Within PW91, a 2D slab of In₂NCl is found to have a hole effective mass (harmonic mean over directions) of 0.197 mₑ.

Within GLLB-SC, 3R-MoSSe [R3m] (-1% biaxial strain in the (0001) plane) is found to have a hole effective mass (harmonic mean over directions) of 0.869 mₑ.

Within PBEsol, Cd2Al3GaS8 [C2] (+4.5% biaxial strain in the (010) plane, other dimensions held) (remark: doubtful) is found to have a hole effective mass (harmonic mean over directions) of 1.118 mₑ.

Within PBE+D3, hexagonal ZnLiSb [No. 186] (P = 1.5 GPa) (remark: doubtful: the gap is so narrow that the bands may be inverted) is found to have a hole effective mass (harmonic mean over directions) of 0.128 mₑ.

Within vdW-DF-cx, ordered Cd₀.₅Zn₀.₅P₂ [No. 22] (remark: doubtful) is found to have a hole effective mass (harmonic mean over directions) of 1.099 mₑ.

Within revPBE, Au₇InO₄ [No. 12] (remark: doubtful) is found to have a hole effective mass (harmonic mean over directions) of 1.031 mₑ.

Within PBEsol, ordered ZnS₀.₂Se₀.₈ [No. 160] (biaxially strained by +0.5% in the (0001) plane) is found to have a hole effective mass (harmonic mean over directions) of 0.247 mₑ and a ΔE vs. the undeformed cell of 0.234 meV/atom.

ordered In₀.₅Al₀.₅N [No. 160] (-1.6% uniaxial strain parallel to [0001]) was studied in PBE, where its hole effective mass (harmonic mean over directions) equals 0.333 mₑ, its ΔE vs. the undeformed cell equals 3.194 meV/atom and its uniaxial stress σ (positive in tension) equals -4.691 GPa.